DFT results

Compound	Symmetry	Case	Theory	Remark	Result
zinc-blende AlP	-	F replacing P	HSE06 hybrid DFT	-	transition level (0/2+) above Ev 1.18 eV; transition level (0/2+) below Ec 1.10 eV
zinc-blende CdS	-	Si interstitial defect	r2SCAN with HSE06 band edges	a lower state may be missing; the guest may have taken a host atom's site	transition level (0/2+) above Ev 1.81 eV; transition level (0/2+) below Ec 0.29 eV
Ge-I	-	N-vacancy complex, total magnetic moment 0 μB for q = -1 and 1 μB for q = -2	DD-r2SCAN	the spin is unsure; depends on the cell's size	double acceptor level (2-/-) above Ev 0.37 eV; double acceptor level (2-/-) below Ec 0.34 eV
CuAu-ordered Ga0.5Al0.5As	P-4m2	Ta interstitial defect, alloy with an ordered atomic arrangement	DD-RSH-CAM	a lower state may be missing; spin-orbit coupling matters here, and is left out; less sure for a partly filled d or f shell; this method missed its lab check	double donor level (+/2+) above Ev 0.97 eV; double donor level (+/2+) below Ec 1.06 eV; donor level (0/+) above Ev 1.39 eV; donor level (0/+) below Ec 0.64 eV; acceptor level (-/0) above Ev 1.89 eV; acceptor level (-/0) below Ec 0.14 eV
tetragonal O2Zr	-	vanadium replacing Zr	HSE06 hybrid DFT	less sure for a partly filled d or f shell; the host's gap may be too narrow; this method missed its lab check	double acceptor level (2-/-) above Ev 4.83 eV; double acceptor level (2-/-) below Ec 0.91 eV
N occupying the oxygen site in amorphous 2:1:1 In-Ga-Zn oxide	-	O site, d(O–Zn) = 1.91, 1.95 Å and d(O–In) = 2.18, 2.28 Å in the pristine structure	r2SCAN meta-GGA	a learned potential made the glass; not checked against measurements, and a related check on crystals missed; one site in one model	transition level (-/+) above Ev 0.68 eV
zinc-blende InAs	F-43m	Nb on In's site	HSE06 hybrid DFT	spin-orbit coupling matters here, and is left out; less sure for a partly filled d or f shell; this method missed its lab check	donor level (0/+) above Ev 0.35 eV; donor level (0/+) below Ec 0.08 eV
O_i in a-Ga-Zn-O (Ga:Zn = 2:1)	-	site whose relaxed geometry at charge 0 is a peroxide anion, cation neighbors Ga at 2.04 and 2.21 Å for one O, Zn at 1.94 Å and Ga at 2.03 Å for its partner	r2SCAN meta-GGA	a learned potential made the glass; not checked against measurements, and a related check on crystals missed; one site in one model	transition level (2-/0) above Ev 0.61 eV
4H-CSi	-	pair made of B replacing Si and a missing Si atom, hh configuration (hexagonal Si site + hexagonal Si site), total magnetic moment 1 μB for q = 0 and 0 μB for q = -1	DD-r2SCAN	the same atoms are lower as another defect; may be a broken-symmetry spin state; the spin is unsure	acceptor level (-/0) above Ev 1.03 eV; acceptor level (-/0) below Ec 2.47 eV
Mn_W–V_Se complex in free-standing monolayer 2H-WSe2	-	-	r2SCAN+rVV10	such values missed their lab check	donor level (0/+) above Ev -0.05 eV; donor level (0/+) below Ec 1.75 eV; (+1/0) transition level referenced to vacuum -5.39 eV; acceptor level (-/0) above Ev 1.19 eV; acceptor level (-/0) below Ec 0.51 eV; (0/-1) transition level referenced to vacuum -4.15 eV
S on W's site in free-standing monolayer WS2 (2H) under 2% biaxial tension	-	-	r2SCAN+rVV10	such values missed their lab check	donor level (0/+) above Ev -0.19 eV; donor level (0/+) below Ec 1.66 eV; (+1/0) transition level referenced to vacuum -6.00 eV; acceptor level (-/0) above Ev 1.31 eV; acceptor level (-/0) below Ec 0.16 eV; (0/-1) transition level referenced to vacuum -4.51 eV
wurtzite InN	-	Ru interstitial defect	HSE06 + a hydrogenic model with r2SCAN's band mass	an unsure finite-size correction; a lower state may be missing; less sure for a partly filled d or f shell; this method missed its lab check	double donor level (+/2+) above Ev 0.66 eV; double donor level (+/2+) below Ec 0.02 eV; donor level (0/+) above Ev 0.68 eV; donor level (0/+) below Ec 0.00 eV
Cr on Mo's site beside a vacancy of S in free-standing monolayer 2H-MoS2	-	-	dielectric-dependent range-separated hybrid r2SCAN	such values missed their lab check	double acceptor level (2-/-) above Ev 2.94 eV; double acceptor level (2-/-) below Ec -0.19 eV; (-1/-2) transition level referenced to vacuum -3.72 eV
N occupying the oxygen site in amorphous 2:2:1 In-Ga-Zn oxide	-	avg. over sites	r2SCAN meta-GGA	a learned potential made the glass; not checked against measurements, and a related check on crystals missed	transition level (-/+) above Ev 0.70 eV
N occupying the oxygen site in amorphous 3:1:2 In-Ga-Zn oxide	-	first coordination shell of the O site before defect formation: Ga 1.88 Å, Zn 2.01 Å, In 2.10 Å, In 2.16 Å	HSE06 hybrid DFT	a learned potential made the glass; not checked against measurements, and a related check on crystals missed; one site in one model; may include the glass's own relaxation	transition level (-/+) above Ev 1.75 eV
beta-MoSi2	P6222	P replacing Si	HSE06 + a hydrogenic model with r2SCAN's band mass	an unsure finite-size correction; this method missed its lab check	donor level (0/+) above Ev 0.54 eV; donor level (0/+) below Ec 0.00 eV
ferroelectric LiNbO3	-	Mo interstitial defect	G0W0@r2SCAN + r2SCAN relaxation energies	a lower state may be missing; less sure for a partly filled d or f shell; an unsure finite-size correction; a charge may not be stable; the host's gap is unsure; the guest may have taken a host atom's site; not converged with the cell's size; not checked against measurements	transition level (5+/6+) above Ev 2.62 eV
low quartz (O2Si)	-	native O interstitial, total magnetic moment 1 μB for q = -1 and 0 μB for q = -2, metastable configuration at q = -2	DD-r2SCAN	-	double acceptor level (2-/-) above Ev 6.30 eV; double acceptor level (2-/-) below Ec 4.29 eV
2H-AlN	-	Os replacing Al, ground-state configuration in each charge state	DD-r2SCAN	not checked against measurements	donor level (0/+) above Ev 3.64 eV; pressure coefficient of the energy separation from the VBM up to the (+1/0) level 6 meV/GPa; pressure derivative of the (+1/0) level depth below the conduction-band minimum 38 meV/GPa
Zr_S defect in a free-standing 1T-ZrS2 monolayer	-	-	dielectric-dependent range-separated hybrid r2SCAN	a charge is only barely stable; such values missed their lab check	double acceptor level (2-/-) above Ev 2.81 eV; double acceptor level (2-/-) below Ec 0.05 eV; (-1/-2) transition level referenced to vacuum -4.70 eV
isolated Cl adatom on an unsupported 1T-HfSe2 monolayer	-	-	rev-vdW-DF2	such values missed their lab check	transition level (-/+) above Ev -0.12 eV; transition level (-/+) below Ec 0.69 eV; (+1/-1) transition level referenced to vacuum -5.81 eV
BN	F-43m	Mg replacing B	DD-RSH-CAM	this method missed its lab check	acceptor level (-/0) above Ev 1.21 eV; acceptor level (-/0) below Ec 5.33 eV
O interstitial in low-density amorphous InGaZnO4 (5.24 g/cm³)	-	site whose relaxed geometry at charge 0 is a peroxide anion, cation neighbors In at 2.18 and 2.21 Å for one O, Ga at 1.96 Å and In at 2.22 Å for its partner	HSE06 hybrid DFT	a learned potential made the glass; not checked against measurements, and a related check on crystals missed; one site in one model	transition level (2-/0) above Ev 1.21 eV
wurtzite GaN	P63mc	interstitial Ga, in its lowest form at each charge	DD-r2SCAN	not checked against measurements	double donor level (+/2+) above Ev 2.31 eV; pressure coefficient of the energy separation from the VBM up to the (+2/+1) level 10 meV/GPa; pressure derivative of the (+2/+1) level depth below the conduction-band minimum 27 meV/GPa